formula & case & method & remark & mean effective coordination number of Ge & mean bond length of Ge [Å] & mean Bader charge of Ge [e] & mean change in the bond vectors far from the dopants [Å] \\
\hline
polar o-phase (Pca21) ZrO2 (100) film with 6 layers of metal ions and vacuum on both sides & polar axis c, 1×2 cell, bare, doped with 1 Ge for Zr per 51 Å² cell, dopants in the middle layers & r2SCAN+rVV10 & not checked against measurements; includes the doped film's leaving its phase & 4.0 & 1.787 & 2.45 & 0.27 \\